PBE0 gives La2AlGaO6 (R-3) (remark: doubtful: it includes the strain energy of another functional's geometry) a mixing energy relative to LaGaO3 and LaAlO3 in the R-3c structure of 3.568 meV per atom.